Relaxed structures from a DFT study of the gas-phase protolysis SiH(N(CH3)2)3 + HBr → SiBr(N(CH3)2)3 + H2

They can include metastable forms and fragments. Learned potentials proposed many of the starting structures.

A free molecule (1 Br, 6 C, 18 H, 3 N and 1 Si atoms, singlet), relaxed in ωB97X-D3(BJ):
29
pbc="F F F"
C 1.032 -0.81 -2.051
H 1.715 -0.445 -2.84
H 0.468 -1.667 -2.467
H 1.643 -1.179 -1.215
N 0.15 0.249 -1.599
C -0.653 0.834 -2.655
H -1.289 1.636 -2.257
H -0.011 1.271 -3.441
H -1.308 0.081 -3.136
Si -0.064 0.564 0.06
Br -0.438 2.787 0.226
N 1.326 0.21 0.969
C 1.461 -0.933 1.849
H 0.516 -1.489 1.899
H 1.738 -0.62 2.873
H 2.247 -1.625 1.49
C 2.545 0.978 0.804
H 3.354 0.362 0.367
H 2.373 1.836 0.139
H 2.904 1.371 1.774
N -1.403 -0.244 0.739
C -1.832 0.096 2.084
H -2.666 0.824 2.079
H -1.002 0.547 2.648
H -2.166 -0.806 2.628
C -2.448 -0.832 -0.076
H -3.31 -0.148 -0.21
H -2.056 -1.09 -1.07
H -2.827 -1.759 0.391
